DFT results

When Fe6AlSn (P4/mmm) is calculated with DFT-r2SCAN, the mean atomic volume is 13 Å³/atom.
When Sc<sub>2</sub>NiAs (Pmc2<sub>1</sub>) is calculated with DFT-r2SCAN, the mean atomic volume is 18 Å³/atom.
When Sr6Cu7Mn4O10S6 (Cmm2) is calculated with DFT-r2SCAN, the mean atomic volume is 14 Å³/atom.
We ran DFT-r2SCAN on ZnIn<sub>2</sub>GeN<sub>4</sub> (I-4) and found that its mean atomic volume is 13 Å³/atom.
We ran DFT-r2SCAN on Yb<sub>4</sub>Al<sub>2</sub>Sb<sub>2</sub>Se<sub>3</sub> (R-3m) and found that its mean atomic volume is 26 Å³/atom.
When TlGaO<sub>3</sub> (Pnma) is calculated with DFT-r2SCAN, the mean atomic volume is 11 Å³/atom.
When Ti<sub>5</sub>AlPb<sub>2</sub> (P4/mmm) is calculated with DFT-r2SCAN, the mean atomic volume is 19 Å³/atom.
We ran DFT-r2SCAN on Sc$_{2}$HgSe$_{4}$ (Fd$\bar{3}$m, #227) and found that its mean atomic volume is 26 Å³/atom.